First-principles data

Formula	Space group	Theory	Remark	Result
chalcopyrite copper indium disulfide	-	DFT (r2SCAN)	signs depend on the cell's orientation	piezoelectric stress coefficient e14 0.22 C/m2; piezoelectric stress coefficient e36 0.31 C/m2
cadmium hydroxide chloride (Cd(OH)Cl)	No. 186	r2SCAN+rVV10 and r2SCAN	signs depend on the cell's orientation	piezoelectric stress coefficient e15 -0.21 C/m2; piezoelectric stress coefficient e31 0.08 C/m2; piezoelectric stress coefficient e33 -0.95 C/m2
MgHgS2	Cm	DFT (r2SCAN)	signs depend on the cell's orientation	piezoelectric stress coefficient e11 -0.41 C/m2; piezoelectric stress coefficient e12 0.25 C/m2; piezoelectric stress coefficient e13 0.27 C/m2; piezoelectric stress coefficient e15 -0.19 C/m2; piezoelectric stress coefficient e24 0.38 C/m2; piezoelectric stress coefficient e26 0.20 C/m2
Be₃Cd₄Si₃O₁₂Se	No. 218	DFT (r2SCAN)	signs depend on the cell's orientation	piezoelectric stress coefficient e14 0.19 C/m2
NaBaBi	P-62m	r2SCAN+rVV10 and r2SCAN	signs depend on the cell's orientation	piezoelectric stress coefficient e11 0.11 C/m2
bismuth iron aluminum oxide (Bi₄FeAl₇O₁₈)	No. 3	r2SCAN+U and HSE06	signs depend on the cell's orientation	piezoelectric stress coefficient e34 0.04 C/m2; piezoelectric stress coefficient e36 -0.04 C/m2
lanthanum(III) formate (La(HCO₂)₃)	No. 160	DFT (r2SCAN)	signs depend on the cell's orientation	piezoelectric stress coefficient e15 -0.17 C/m2; piezoelectric stress coefficient e22 0.20 C/m2; piezoelectric stress coefficient e31 -0.07 C/m2; piezoelectric stress coefficient e33 -0.34 C/m2
gallium tungsten molybdenum oxide (GaWMoO₆)	No. 7	r2SCAN+U and HSE06	signs depend on the cell's orientation	piezoelectric stress coefficient e11 -0.43 C/m2; piezoelectric stress coefficient e12 -0.40 C/m2; piezoelectric stress coefficient e13 0.13 C/m2; piezoelectric stress coefficient e15 0.10 C/m2; piezoelectric stress coefficient e24 0.14 C/m2; piezoelectric stress coefficient e26 -0.27 C/m2
ordered AgTe₀.₅S₁.₅	No. 9	DFT (r2SCAN)	signs depend on the cell's orientation	piezoelectric stress coefficient e11 -0.28 C/m2; piezoelectric stress coefficient e12 0.13 C/m2; piezoelectric stress coefficient e13 -0.12 C/m2; piezoelectric stress coefficient e15 0.30 C/m2; piezoelectric stress coefficient e24 0.19 C/m2; piezoelectric stress coefficient e26 0.10 C/m2
ordered Sn₀.₇₅Ge₀.₂₅Se	No. 6	r2SCAN+rVV10 and r2SCAN	signs depend on the cell's orientation	piezoelectric stress coefficient e11 0.31 C/m2; piezoelectric stress coefficient e12 0.10 C/m2; piezoelectric stress coefficient e13 -0.03 C/m2; piezoelectric stress coefficient e15 -0.07 C/m2; piezoelectric stress coefficient e24 -0.01 C/m2; piezoelectric stress coefficient e26 0.26 C/m2
Mn₃TeO₈	No. 1	r2SCAN+U and HSE06	signs depend on the cell's orientation	piezoelectric stress coefficient e11 0.10 C/m2; piezoelectric stress coefficient e12 0.10 C/m2; piezoelectric stress coefficient e13 0.07 C/m2; piezoelectric stress coefficient e14 -0.04 C/m2; piezoelectric stress coefficient e15 0.11 C/m2; piezoelectric stress coefficient e16 0.10 C/m2
bismuth magnesium gallium oxide (BiMg₂GaO₆)	No. 146	DFT (r2SCAN)	signs depend on the cell's orientation	piezoelectric stress coefficient e11 -0.01 C/m2; piezoelectric stress coefficient e14 0.02 C/m2; piezoelectric stress coefficient e15 -0.37 C/m2; piezoelectric stress coefficient e22 -0.21 C/m2; piezoelectric stress coefficient e31 0.16 C/m2; piezoelectric stress coefficient e33 0.04 C/m2
CuLa₃SiSe₇	No. 173	r2SCAN+rVV10 and r2SCAN	signs depend on the cell's orientation	piezoelectric stress coefficient e14 -0.04 C/m2; piezoelectric stress coefficient e15 -0.20 C/m2; piezoelectric stress coefficient e31 -0.40 C/m2; piezoelectric stress coefficient e33 0.48 C/m2
titanium vanadium oxide (TiV₃O₈)	No. 1	r2SCAN+U and HSE06	signs depend on the cell's orientation	piezoelectric stress coefficient e21 0.33 C/m2; piezoelectric stress coefficient e22 -0.48 C/m2; piezoelectric stress coefficient e23 0.15 C/m2; piezoelectric stress coefficient e24 0.04 C/m2; piezoelectric stress coefficient e25 0.02 C/m2; piezoelectric stress coefficient e26 -0.15 C/m2
silver zinc gallium telluride (AgZnGaTe₃)	No. 8	r2SCAN+rVV10 and r2SCAN	signs depend on the cell's orientation	piezoelectric stress coefficient e31 0.03 C/m2; piezoelectric stress coefficient e32 0.04 C/m2; piezoelectric stress coefficient e33 0.03 C/m2; piezoelectric stress coefficient e35 0.00 C/m2
GeO₂N	No. 6	r2SCAN+rVV10 and r2SCAN	signs depend on the cell's orientation	piezoelectric stress coefficient e31 0.02 C/m2; piezoelectric stress coefficient e32 0.03 C/m2; piezoelectric stress coefficient e33 0.00 C/m2; piezoelectric stress coefficient e35 0.05 C/m2